Calculated properties

Co2Pt2NiAl [C2/m] was studied in r²SCAN, where its magnetic moment per atom equals 0.78 μB per atom. In2Pd4SnSbBi2 [Cm] was studied in r²SCAN, where its average volume per atom equals 22.7 Å³ per atom. Within GGA-PBEsol, HfTa2N [No. 129] (remark: without LO-TO splitting) is found to have a highest Γ-point phonon frequency of 578 cm^-1. Ta incorporated on the Zr sublattice in ZrWO4 [No. 141] (1 out of 4) was studied in revTPSS, where its DOS near E_F (about ±0.4 eV) equals 0.799 states/eV per atom. Within vdW-DF-cx, the (110) face of PtBi2 [No. 58] (8.6 Å thick) (remark: doubtful: it includes the strain energy of another functional's geometry) is found to have a surface energy σ of 0.98 J/m². Within HSE, the (010) face of Ag2GeS3 [No. 9] (6.0 Å thick) is found to have an ionisation energy of 6.40 eV. Within r²SCAN, Cr6SnSi [Pm-3] (remark: doubtful) is found to have a ⟨d_NN⟩ of 2.214 Å, a Si–neighbour distance averaged over the 12 closest atoms of 2.542 Å and a Sn–neighbour distance averaged over the 12 closest atoms of 2.644 Å. Within r²SCAN, the (100) face of Ti2NbB4 [No. 71] (7.6 Å thick) is found to have a DOS near E_F (about ±0.2 eV) of 0.471 states/eV per atom. N substituting for O (site 8 of 8) in HfTiSi2O8 [Pm] (1 in 32) was studied in HSE, where its ΔE_sub equals 4.64 eV. Within r2SCAN+rVV10, As incorporated on the Te sublattice (site 3 of 5) in ordered WSe0.75Te1.25 [No. 156] (1 out of 15) (remark: doubtful) is found to have a calculated width of the largest electronic gap close to E_F of 0.554 eV. The (100) face of ScIn3GaN5 [No. 44] (3.4 Å thick) was studied in r²SCAN, where its ⟨d_NN⟩ equals 1.983 Å, its film thickness t from the outermost nuclear positions equals 5.105 Å and its smallest interatomic separation equals 1.830 Å. Bi substituting for S in Pb7S2Se5 [C2/m] (1 in 6) was studied in r2SCAN+SOC (remark: doubtful: it includes the strain energy of another functional's geometry), where its ΔE_sub equals 2.07 eV.